Calculated properties

1. orthorhombic Sc3SiS2 (space group Immm, orthorhombic): AM05 electronic DOS in a window of about ±0.4 eV centered on the Fermi energy 0.332 states/eV per atom